With a mean-field microkinetic model on optB88-vdW//rev-vdW-DF2 (worse than guessing on published processes), we obtain for the thermal ALD recipe for Rh on Rh(111) (Rh(Me-amd)(CO)₂ pulse, purge, CH₃CH(CH₃)OH pulse, purge) (doses: 10 Pa for 2 s then 100 Pa for 10 s, with 5 s purges, Me-amd: N,N'-dimethylacetamidinate) (remark: this model missed its lab check; the model has no sink for the precursor's carbon, so any that stays limits growth; no growth of Rh, with solid C favoured; that may be false, as this functional puts deposition too far uphill) a net Rh GPC at 100 °C of 0.011 atoms/nm² and a net Rh GPC at 200 °C of 0.035 atoms/nm².